According to r2SCAN, the strontium nickel indium germanide Sr3NiIn3Ge2 (space group P-62m, #189) has a wavelength at the reflectance minimum of 410 nm and a reflectance at the local minimum of the reflection spectrum of 47 %. At the r2SCAN level, intermetallic Sr3MgRh3 (space group Cmcm, #63) shows a wavelength at the reflectance minimum of 430 nm and a reflectance at the local minimum of the reflection spectrum of 45 %. At the r2SCAN level, RhInSn (space group F-43m) shows a wavelength at the reflectance minimum of 630 nm and a reflectance at the local minimum of the reflection spectrum of 40 %. According to r2SCAN, intermetallic Mg3RhCu2In3 (space group P-62m, #189) has a wavelength at the reflectance minimum of 600 nm and a reflectance at the local minimum of the reflection spectrum of 63 %. At the r2SCAN level, the calcium gold arsenide Ca2Au3As (space group Fmmm, #69) shows a wavelength at the reflectance minimum of 410 nm and a reflectance at the local minimum of the reflection spectrum of 36 %. At the r2SCAN level, intermetallic Ga3Sn (space group Cmcm, #63) shows a wavelength at the reflectance minimum of 570 nm and a reflectance at the local minimum of the reflection spectrum of 84 %. According to r2SCAN, Ti2FeRh (space group Fm-3m) has a wavelength at the reflectance minimum of 440 nm and a reflectance at the local minimum of the reflection spectrum of 48 %. According to r2SCAN, intermetallic Hf2FeCu (space group Fm-3m, #225) has a wavelength at the reflectance minimum of 390 nm and a reflectance at the local minimum of the reflection spectrum of 39 %.